Crystal & Symmetry & Case & Functional & vL (polycrystal) [km s⁻¹] & Shear sound speed (polycrystalline) [km s⁻¹] & θD from the mean sound velocity [K] & measured \\
\hline
Hf4BP3 & Pm-3m, cubic & - & SevenNet-0 (machine-learned potential) & 4.464 & 2.214 & 287.9 & - \\
Hg3PbTe4 & P-43m, cubic & - & MACE-MPA-0 (machine-learned potential) & 2.367 & 0.581 & 57.62 & - \\
Mg4La4CdAg3In4 & P-43m, cubic & - & PET-OMat-S (machine-learned potential) & 3.381 & 1.623 & 184.5 & - \\
InAl3SbAs3 & Pmm2, orthorhombic & - & r2SCAN meta-GGA & 5.132 & 2.908 & 325.9 & - \\
V6NiP & P-3 & - & DFT (PBEsol) & 7.347 & 4.003 & 578.8 & - \\
AlMo3 & Fm-3m, cubic & - & EAM (force field) & 5.818 & 3.057 & 401.8 & - \\
ReMo3O12 & Im-3m, cubic & - & PET-OMat-S (machine-learned potential) & 8.729 & 5.180 & 711.0 & - \\
TlYbBr3 & Pm-3m, cubic & keeping the CsYbBr3 lattice & MACE-MPA-0 (machine-learned potential) & 2.391 & 1.280 & 126.5 & - \\
LiTiIrSn & F-43m & on the lattice of LiHfIrSn & PET-OMat-S (machine-learned potential) & 4.385 & 2.361 & 306.2 & - \\
zinc hexafluorotitanate (ZnTiF6) & Fm-3m, cubic & - & PET-MAD-S 1.6 (machine-learned potential) & 6.505 & 3.325 & 454.1 & - \\
rock-salt mercury sulfide & Fm-3m, cubic & - & vdW-DF3-opt1 & 3.344 & 1.426 & 174.6 & HgS (cinnabar, P3121): longitudinal speed of sound 2.4 km/s, transverse speed of sound 1.27 km/s; HgS (phase not stated): Debye temperature 152 K (calorimetric, extrapolated to 0 K) \\
Fe4Co8Ga3Si & Pm-3m & - & PET-OMat-S (machine-learned potential) & 6.040 & 3.186 & 468.7 & - \\